Calculations on a neutral Rb vacancy (VRb) (site 1 of 2) in RbTe (P-62m) (periodic cell with 36 atoms) with DFT-PBEsol (remark: doubtful) yield a net spin magnetization integrated over the cell of 0.412 Bohr magnetons and a largest local magnetic moment (spin contribution) of 0.035 Bohr magnetons. Calculations on a substitutional S impurity at the F site (SF) in a sheet of UO$_2$F$_2$ (on 1 of 14 sublattice sites) with PBEsol+U (remark: doubtful: the result may have an error that comes from the set-up or the analysis) yield an ionization potential of 8.26 eV. With DFT-HSE06, we obtain for a SrAc$_2$S$_2$H$_4$(100) slab (I4/mmm) (8.3-Å-thick slab) a calculated E$_g$^dir of 2.424 eV. Calculations on a Mg$_3$LaY$_2$Ir$_3$(010) slab (Amm2) (6.3-Å-thick slab) with vdW-DF-C09 yield an electron work function of 2.61 eV. Calculations on a Ti$_2$In$_2$N(11-20) slab (R-3m) (9.4-Å-thick slab) with DFT-r2SCAN yield a near-Fermi-level density of states (DOS, window half-width ≈ 0.2 eV) of 0.520 states/eV per atom. With r2SCAN+D3(BJ), we obtain for an isolated sheet of Hf$_2$SiAsTe$_2$ (P-4m2) (1L) a mean NN distance of 2.778 Å, a geometric thickness (center to center of the outermost atoms) of 6.852 Å and a lattice constant a of 3.702 Å. Calculations on Ta$_{11}$Nb (Cmmm) with DFT-HSE06 (remark: doubtful: it includes the strain energy of another functional's geometry) yield an E$_f$ of -0.01 eV per atom. With DFT-HSE06, we obtain for a BaAuGa$_2$(001) slab (Cmcm) (14.4-Å-thick slab) a near-Fermi-level density of states (DOS, window half-width ≈ 0.2 eV) of 0.437 states/eV per atom. With DFT-PBEsol, we obtain for a Rb$_4$IrO$_4$(010) slab (C2/m) (9.7-Å-thick slab) an electron work function of 2.99 eV. Calculations on the (101) surface of ScNi2Ge3 (I4/mmm) (7.7 Å film) with DFT-HSE06 yield a near-Fermi-level density of states (DOS, window half-width ≈ 0.2 eV) of 0.417 states/eV per atom. Calculations on SrRbCl2Br (P4/mbm) with sX-LDA yield a calculated band gap of 5.27 eV. Calculations on a substitutional W impurity at the Ga site (WGa) in rhombohedral LaGaO$_3$ (on 1 of 8 sublattice sites) with DFT-PBEsol yield a net spin magnetization integrated over the cell of 3 Bohr magnetons and a largest local magnetic moment (spin contribution) of 1.319 Bohr magnetons. Calculations on Al substituting for Si (site 1 of 6) in Si3C2Ge (P1) (1 in 12) with vdW-DF2 yield a near-Fermi-level density of states (DOS, window half-width ≈ 0.4 eV) of 0.092 states/eV per atom. Calculations on WPt2 (Immm) with r2SCAN+SOC yield a near-Fermi-level density of states (DOS, window half-width ≈ 0.4 eV) of 0.494 states/eV per atom. Calculations on Br substituting for N (site 1 of 2) in orthorhombic ZnSiN2 (Pna21) (6.25% Br) with DFT-PBEsol (remark: doubtful: the cells may differ in a second way, such as a distortion that only some of them made, so their differences needn't come from the stated change) yield a calculated largest spacing between adjacent energy levels near the Fermi level of 2.198 eV and a calculated highest occupied to lowest unoccupied eigenvalue gap of 0.848 eV. With DFT-PBEsol, we obtain for the (100) surface of BaZnAlSi2 (I-4m2) (6.7 Å film) a near-Fermi-level density of states (DOS, window half-width ≈ 0.2 eV) of 0.507 states/eV per atom.